Calculated properties

β-Si3N4(0001) with 6.0 NH2 and 6.0 NH per nm², reaction Ga-N-H* + SiH2I2 → Ga-N-SiH2I* + HI (next cycle's ligand exchange; following N-H* + GaMe3 → N-GaMe2* + CH4 and then N-GaMe2* + NH3 → N-GaMe(NH2)* + CH4 and then N-GaMe(NH2)* + NH3 → N-Ga(NH2)2* + CH4; the grafted Ga is bonded to one N and one NH2 of the surface), 1.50 nm² cell by HSE06-D3(BJ)//r²SCAN+rVV10 (remark: not checked against measurements) => adsorption energy E_ads of the reactant (negative = exothermic) -1.90 eV, energy of the separated products relative to the separated reactants -0.19 eV, net energy change from isolated reactants to isolated products at the most favorable site examined -0.40 eV, reaction energy ΔEr before product desorption, referenced to the separated reactants -1.85 eV, E_des of the gas-phase product 1.66 eV
H-terminated (111) face of diamond, reaction NH2(g) + H* → NH3(g) (abstraction by a radical) at a surface C atom, 0.88 nm² supercell by rev-vdW-DF2//r²SCAN+rVV10 (remark: not checked against measurements) => E_ads before reaction (negative = bound) -0.23 eV, overall reaction energy, from separated reactants to separated products -0.48 eV, energy of the adsorbed products relative to the separated reactants, before desorption -0.70 eV, desorption energy of the gas-phase product 0.22 eV
H-covered Ge(111), reaction SiH3CH3(g) + H* → SiH2CH3* + H2(g) (exchange with a surface group; the two bonds swap partners) at a surface Ge atom, 1.25 nm² cell by ωB97M-V//r²SCAN+rVV10 with a CCSD(T) cluster correction (remark: not checked against measurements) => E_ads before reaction (negative = bound) -0.23 eV, overall reaction energy, from separated reactants to separated products -0.36 eV, energy of the adsorbed products relative to the separated reactants, before desorption -0.41 eV, desorption energy of the gas-phase product 0.04 eV
otherwise clean (110)-oriented InAs surface, reaction AsH3(g) + CH3* → AsH2* + CH4(g) (exchange with a surface group; the molecule's H atom bonds to the surface group's C atom, and the rest of the molecule stays on the surface) at a surface In atom, H* on an As next to the site, 1.57 nm² cell by rev-vdW-DF2//r²SCAN+rVV10 (remark: not checked against measurements) => E_ads before reaction (negative = bound) -0.49 eV, overall reaction energy, from separated reactants to separated products -1.11 eV, energy of the adsorbed products relative to the separated reactants, before desorption -1.29 eV, desorption energy of the gas-phase product 0.18 eV
otherwise H-covered cubic SiC(001)-2×1 (3C polytype), reaction H(g) + Cl* → HCl(g) (abstraction by a radical) at a surface Si atom, H* on an Si next to the site, 1.52 nm² cell by rev-vdW-DF2//r²SCAN+rVV10 (remark: not checked against measurements) => E_ads before reaction (negative = bound) -0.07 eV, overall reaction energy, from separated reactants to separated products -0.26 eV, energy of the adsorbed products relative to the separated reactants, before desorption -0.38 eV, desorption energy of the gas-phase product 0.12 eV
low-cristobalite SiO2(101) carrying 4.9 single (Q³) SiOH groups per 100 Å², reaction O-H* + Ti(NEtMe)4 → O-Ti(NEtMe)3* + HNEtMe (first ligand exchange), cell area 1.63 nm² by RPBE//r²SCAN+rVV10 (remark: not checked against measurements) => adsorption energy E_ads of the reactant (negative = exothermic) 0.50 eV, energy of the separated products relative to the separated reactants -0.59 eV, net energy change from isolated reactants to isolated products at the most favorable site examined -0.66 eV, reaction energy ΔEr before product desorption, referenced to the separated reactants 0.50 eV, E_des of the gas-phase product -1.09 eV
hydroxylated m-ZrO2(-111) (4.5 bridging OH nm⁻²), reaction O-AlMe(OiPr)* + H2O → O-Al(OH)(OiPr)* + CH4 (co-reactant's ligand exchange; following O-H* + AlMe2(OiPr) → O-AlMe(OiPr)* + CH4; the grafted Al is bonded to two O of the surface), cell area 1.33 nm² by r²SCAN+rVV10 (remark: not checked against measurements; includes a rearrangement of the surface) => adsorption energy E_ads of the reactant (negative = exothermic) -1.26 eV
(110) surface of silicon with every outermost atom terminated by a single fluorine atom, etch step F2(g) → F (on the site's neighbour Si) + F (on the site's own Si), with the surface's Si-Si parted (the first reaction of F2 near the Si-Si back bond of (*Si)(*SiF)2SiF), cell area 1.25 nm² by rev-vdW-DF2//r²SCAN+rVV10 (remark: not checked against measurements) => adsorption energy E_ads before reaction (negative = exothermic) -0.10 eV, reaction energy ΔEr (product relative to isolated reactants) -6.49 eV
Cl-terminated m-HfO2(-111) (9.2 Cl nm⁻²), ligand transfer Cl* + HBr → Br* + HCl, which hands Br to a top Hf atom (originally bonded to 4 O and 3 Cl), 1.31 nm² supercell by RPBE//r²SCAN+rVV10 (remark: not checked against measurements; includes the strain of a crowded layer) => E_ads before reaction (negative = bound) 0.04 eV
LaF3(0001), ligand transfer F* + Al(CH3)2(OCH3) → OCH3* + AlF(CH3)2, which hands OCH3 to a top La atom (originally bonded to 9 F), 1.33 nm² supercell by rev-vdW-DF2//r²SCAN+rVV10 (remark: not checked against measurements) => E_ads before reaction (negative = bound) -1.96 eV
bare AlN(10-10), reaction WF6 → WF5* + F* (dissociative adsorption), 0.93 nm² cell by r²SCAN+rVV10 (remark: not checked against measurements) => E_ads before reaction (negative = bound) -4.04 eV
hydroxylated rutile-SnO2(110) carrying 4.7 terminal OH nm⁻² and 4.7 bridging OH nm⁻², reaction O-ZnMe* + H2O → O-Zn(OH)* + CH4 (co-reactant's ligand exchange; following O-H* + ZnMe2 → O-ZnMe* + CH4; the grafted Zn is bonded to one O and one OH of the surface), 1.29 nm² supercell by RPBE//r²SCAN+rVV10 (remark: not checked against measurements; sensitive to the slab's thickness) => E_ads before reaction (negative = bound) -0.25 eV, reaction energy for the lowest-energy site found, between separated reactants and separated products -0.26 eV
clean bixbyite In2O3(111) surface, etch step *InF2 + HF(g) → *InF2-F + H (on 1 O), where F is shared with In and In (HF splitting its H-F bond; once the site has reacted with 2 HF), cell area 1.78 nm² by rev-vdW-DF2//r²SCAN+rVV10 (remark: not checked against measurements) => adsorption energy E_ads before reaction (negative = exothermic) -1.04 eV, reaction energy ΔEr (product relative to isolated reactants) -0.03 eV
clean GaAs(111)A-2×2, reaction AsH2C(CH3)3(g) → AsHC(CH3)3* + H* (dissociative adsorption; AsHC(CH3)3 goes to the Ga atom and H to the As atom) at two bonded surface atoms (bare Ga and bare As), 1.66 nm² cell by HSE06-D3(BJ)//r²SCAN+rVV10 (remark: not checked against measurements) => E_ads before reaction (negative = bound) -0.96 eV, ΔE_rxn from the separated reactants to the product -0.79 eV
hydroxylated α-Al2O3(0001), with 15.3 bridging OH per nm², reaction O-H* + Ge(NMe2)4 → O-Ge(NMe2)3* + HNMe2 (first ligand exchange), 1.37 nm² cell by HSE06-D3(BJ)//r²SCAN+rVV10 (remark: not checked against measurements) => adsorption energy E_ads of the reactant (negative = exothermic) -1.15 eV, energy of the separated products relative to the separated reactants -0.77 eV, net energy change from isolated reactants to isolated products at the most favorable site examined -0.85 eV, reaction energy ΔEr before product desorption, referenced to the separated reactants -1.28 eV, E_des of the gas-phase product 0.51 eV
ScF3(100) at its fivefold site, ligand transfer F* + Al(C2H5)3 → C2H5* + AlF(C2H5)2, which hands C2H5 to a top Sc atom (originally bonded to 5 F), 1.62 nm² cell by RPBE//r²SCAN+rVV10 (remark: not checked against measurements) => E_ads before reaction (negative = bound) -0.36 eV, ΔE from separated reactants to adsorbed products, prior to desorption 0.86 eV, energy of reaction from isolated reactants to desorbed products, with the surface in its most stable structure found 1.09 eV
bare MgO(100), ligand transfer O* + SOF2 → O-SOF* + F*, which hands F to a top Mg atom (originally bonded to 5 O), 1.41 nm² cell by HSE06-D3(BJ)//r²SCAN+rVV10 (remark: not checked against measurements) => E_ads before reaction (negative = bound) -1.77 eV, lowest reaction energy found among the sites, separated reactants to product -1.24 eV
MgF2(110), ligand transfer F* + AlCl2(CH3) → Cl* + AlFCl(CH3), which hands Cl to a top Mg atom (originally bonded to 5 F), 1.58 nm² supercell by ωB97M-V//r²SCAN+rVV10 (remark: not checked against measurements) => E_ads before reaction (negative = bound) -2.30 eV
otherwise clean (110)-oriented InSb surface, reaction AsH2C(CH3)3(g) + CH3* → AsHC(CH3)3* + CH4(g) (exchange with a surface group; the molecule's H atom bonds to the surface group's C atom, and the rest of the molecule stays on the surface) at a surface In atom, H* on an Sb next to the site, 1.80 nm² cell by rev-vdW-DF2//r²SCAN+rVV10 (remark: not checked against measurements) => E_ads before reaction (negative = bound) -0.75 eV, overall reaction energy, from separated reactants to separated products -1.00 eV, energy of the adsorbed products relative to the separated reactants, before desorption -1.17 eV, desorption energy of the gas-phase product 0.17 eV